At the HISS level, a Si dangling bond (backed by three Si) near the interface of HfSiO4 on Si(001) (0.5 Å into the Si from interface 2, the lower (001) face of Si against HfSiO4, total charge +1, reaction: Si-H + H on an anion → bare Si + H2) (remark: one path at one site in one model; the H2 is bound to the site; the same calculation in HSE06 missed its lab check) shows a backward barrier of 0.09 eV.
At the r2SCAN level, a Zn atom (neighbours O at 1.91, 2.02, 2.16 and 2.16 Å; H at 1.73 Å; nearest metal In at 2.98 Å; 1.73 Å from the defect) at an O vacancy holding one H (charge -1; as H on metal; the missing O was bonded to 2 In, 1 Ga and 1 Zn; nearest metals Zn at 1.8 Å, In at 1.8 Å, Zn at 2.5 Å, In at 2.7 Å and In at 3.5 Å) in amorphous In-Ga-Zn-O (In:Ga:Zn = 4:1:1) (remark: such values missed their lab check; a learned potential made the glass; it may ionize in a larger cell; metals trap two of the electrons, and in HSE06 such forms are almost never as stable as charge +1; the sign means little, as η is near 1) shows a ⁶⁷Zn NQCC (C_Q) of 19.1 MHz and an asymmetry parameter η of the electric field gradient tensor of 0.89.
At the HSE06 level, the Au interstitial (Au_i) in β-gallium sesquioxide (#12) (in the lowest form on its migration path) (remark: not checked against measurements) shows a defect relaxation volume in charge state +1 at E_F = E_VBM of 18.9 Å^3 and a trace of the relaxation volume tensor for q = +1, E_F at the CBM of 26.3 Å^3.
At the LAK on r²SCAN geometries level, a Zn atom (bonded to 4 O; 2.99 Å from the defect) at an O vacancy (charge 0; the missing O was bonded to 1 In, 1 Ga and 1 Zn; nearest metals Ga at 1.5 Å, Zn at 1.7 Å, In at 2.3 Å, Zn at 3.0 Å and Zn at 3.2 Å) in low-density amorphous InGaZnO4 (5.24 g/cm³) (remark: such values missed their lab check; a learned potential made the glass; the structure isn't a minimum in HSE06) shows a ⁶⁷Zn NQCC (C_Q) of -16.8 MHz.